Calculated properties

We ran r2SCAN meta-GGA on Al3InN4 (P-43m) (P-42m order) and found that its E − E(P-43m ordering) is 0.000 meV atom⁻¹. When Zn3HgTe4 (No. 38) (Ima2 configuration) is calculated with MACE-MPA-0 (machine-learned potential), the E − E(P-43m ordering) is 1.553 meV atom⁻¹. We ran DFT (PBE) on Sn3SiC4 (No. 215) (P-42m configuration) and found that its E − E(P-43m ordering) is 0.000 meV atom⁻¹. We ran DFT (PBEsol) on ZnCd3S4 (No. 38) (Ima2 configuration) (remark: doubtful: it includes the strain energy of another functional's geometry) and found that its E − E(P-43m ordering) is 8.808 meV atom⁻¹.